ordered Ba0.5Sr0.5ZrO3 (P4/mmm, tetragonal) by PET-OMat-S (machine-learned potential) → volume per atom 14.9 Å³/atom
TiZr2Ta5Si4 (Cmm2, orthorhombic), -3% uniaxial strain along [010] by PBEsol+SOC → calculated bandgap 0.00 eV
PdSeS (P21/c, monoclinic), -2% uniaxial strain along [001] by DFT-LDA → calculated bandgap 0.00 eV; vs experiment: unstrained PdSeS (PdS2 type): band gap 0.65 eV
sodium cobalt oxide (NaCoO2) (Pmmn, orthorhombic), -1% uniaxial strain along [001] by DFT (PBE) → largest Co–ligand distance in the first coordination shell 1.894 Å, avg. transverse strain ε_T 0.297 %
ordered Zr0.5Ti0.5S2 (P-3m1, trigonal), +3.6% shear strain between [0001] and [1-100] by optB88-vdW → calculated bandgap 0.19 eV
antiperovskite Ca3PbO (Pm-3m) by r2SCAN meta-GGA (remark: without LO-TO splitting) → highest phonon wavenumber at q = 0 (without LO–TO splitting) 295 1/cm
ordered InP0.5Sb0.5 (P3m1, trigonal) by optB88-vdW → C44 17.11 GPa
LuYAl2O6 (R32, rhombohedral) by HSE06@PBE → calculated direct band gap 7.231 eV